Computed values

[r²SCAN] SrCr3Si [R-3m]: volume = 20.1 Å³ per atom
[PET-MAD, harmonic, on a structure that the potential relaxed and DFT didn't] BiGeS4 [#18]: lowest optical phonon at Γ (negative if imaginary) by a learned potential = 22 cm⁻¹, highest phonon at Γ without the LO shift by a learned potential = 481 cm⁻¹, lowest phonon among the waves that double the cell (negative if imaginary) by a learned potential = 8 cm⁻¹, most imaginary phonon (negative, or 0 if there is none) by a learned potential = 0 cm⁻¹, top of the phonon spectrum by a learned potential = 481 cm⁻¹, mean phonon frequency by a learned potential = 197 cm⁻¹
[r²SCAN] Hf2Co2Al [P4/mbm]: largest atomic moment = 1.21 μB, magnetisation = 0.00 T, size of the spin polarisation at Fermi level = 0.00 %, lead of parallel spins over the best other order = -30 meV per magnetic atom
[r2SCAN+rVV10] Pd2SnBi2 [#164]: volume = 24.4 Å³ per atom
[r²SCAN] BaSrCrRuO6 [F-43m]: formation energy = -2.40 eV per atom
[r²SCAN] WRuSi [Pnma], (210) surface: surface energy = 2.43 J/m²
[r2SCAN+rVV10] CuTaF8 [P21/c]: magnetic moment = 0.00 μB per atom
[HSE] Mg3V2O8 [#64]: calculated least direct gap = 4.97 eV; vs experiment: optical gap 3.85 eV (fundamental absorption boundary, optical absorption)
[r²SCAN] HfFeCu2 [#160]: formation energy = -0.11 eV per atom
[r2SCAN+DMFT at 600 K with a fixed double counting] Cr2Mn4GeSiC2 [#38]: magnetic ions' share of the states at the poorer edge of the gap by DMFT, taken as 0 if there is no gap or a wide band sets it = 0.00 %
[r2SCAN+U+rVV10] Cu3Mo2O9 [#2]: magnetic moment = 0.00 μB per atom
[r2SCAN+rVV10] Sc2RuCd [Fm-3m]: shear modulus = 33 GPa, Young's modulus = 91 GPa